Calculated properties

When InV3O9 (C2/c) is calculated with r2SCAN+U, the energy of a vacancy of O in a face is 3.24 eV. We ran the study of doping limits (r2SCAN, against HSE06's band edges) on gahnite (ZnAl$_{2}$O$_{4}$) and found that its n-type doping limit below the conduction-band bottom is 0.60 eV and its p-type doping limit above the valence-band top is 1.81 eV. When V$_{36}$Rh$_{17}$PdC$_{18}$ (P$\bar{6}$m2, hexagonal) is calculated with r2SCAN meta-GGA, the bulk modulus is 257 GPa. We ran r2SCAN meta-GGA on Li$_{3}$Cu$_{8}$ (1$\bar{1}$0) (P$\bar{1}$, triclinic) (remark: on (1−10), O next to Li, H to Cu and Li) and found that its barrier to splitting adsorbed H2O in r2SCAN is 0.36 eV and its transition-state energy for splitting H2O in r2SCAN is -0.674 eV. We ran r2SCAN+rVV10 on NaInGeSe$_{4}$ (P2$_{1}$/c, monoclinic) and found that its formation energy is -0.67 eV per atom. When ordered Hf$_{0.5}$Ti$_{0.5}$C (10$\bar{1}$4) (R$\bar{3}$m, rhombohedral) is calculated with RPBE, the adsorption energy of O by RPBE is -0.02 eV. When Bi$_{7}$Ta$_{3}$O$_{18}$ (C2/m, monoclinic) is calculated with r2SCAN meta-GGA, the shear modulus is 53 GPa and the Young's modulus is 132 GPa. We ran the study of doping limits (r2SCAN, against HSE06's band edges) on BaIn$_{2}$O$_{4}$ (Pnma, orthorhombic) and found that its n-type doping limit below the conduction-band bottom is -0.26 eV and its p-type doping limit above the valence-band top is 1.03 eV. When TiP (P6$_{3}$/mmc, hexagonal) is calculated with r2SCAN, for its lowest face, the surface energy is 1.38 J/m² and the work function is 4.42 eV. We ran r2SCAN meta-GGA on Sc$_{7}$TiB$_{16}$ (P6/mmm, hexagonal) and found that its net magnetic moment is 0.00 μB per atom. We ran r2SCAN+rVV10 on Ag$_{32}$Sn$_{7}$IrSe$_{32}$ (Cm, monoclinic) and found that its bulk modulus is 43 GPa. When K$_{3}$Nb(O$_{2}$)$_{4}$ (I$\bar{4}$2m, tetragonal) is calculated with HSE06 hybrid DFT, the theoretical least direct gap is 4.77 eV. When Gd$_{2}$ZrO$_{5}$ (Cmcm, orthorhombic) is calculated with HSE06 hybrid DFT, the theoretical band gap is 5.48 eV. We ran rev-vdW-DF2 on InSb$_{7}$(PO$_{4}$)$_{8}$ (Cm, monoclinic) and found that its volume is 13.5 Å³ per atom. We ran r2SCAN meta-GGA on Ta13Sn3 (Amm2) and found that its net magnetic moment is 0.00 μB per atom. When Cr2SiO8 (P-3) is calculated with r2SCAN+rVV10, the barrier to sliding is 9.26 meV/Å². When the (001) surface of Na2MnCr2O6 (C2/m) is calculated with r2SCAN+U (remark: may be polar), the surface energy is 1.77 J/m². We ran r2SCAN meta-GGA on the (011) surface of Sr2AuN (Cmcm) and found that its surface energy is 0.61 J/m². When Heusler Rh$_{2}$MnGe (211) is calculated with r2SCAN meta-GGA, the work function is 4.22 eV. We ran HSE06 hybrid DFT on Sb$_{2}$Te$_{2}$S (R$\bar{3}$m, rhombohedral) and found that its theoretical band gap is 0.30 eV. When GeSe$_{2}$ (P$\bar{3}$m1, trigonal) is calculated with vdW-DF3-opt2, the formation energy is -0.12 eV per atom. As measured, GeSe2 (phase not stated) has a formation enthalpy of -93.2 kJ/mol (single crystal, 298.15 K, mean of two discrepant calorimetric methods, uncertainty 12 kJ/mol, fluorine combustion). When perovskite DyGaO$_{3}$ is calculated with HSE06 hybrid DFT (remark: 4f levels left out), the theoretical band gap is 5.83 eV. When La$_{5}$Pb$_{2}$As (201) (Pbam, orthorhombic) is calculated with r2SCAN+rVV10, the surface energy is 0.88 J/m². When Ba$_{2}$AuScO$_{4}$ (P4/mmm, tetragonal) is calculated with r2SCAN meta-GGA, the theoretical least direct gap is 2.29 eV.